First-principles data

## TbTh₂Al₆ (C2/m), Hᵢ defect
r2SCAN results
remark: 4f moments left out
H binding energy (one added atom): 0.40 eV
relaxation volume of one H interstitial: -2.2 Å³
difference in total cell magnetic moment (with minus without one interstitial H atom): 0.00 μ_B